Calculated properties

crystal & space group & functional & cell volume per atom [A^3/atom] \\
\hline
KCuRhBr$_{6}$ & C2 & r2SCAN+rVV10 & 29.4 \\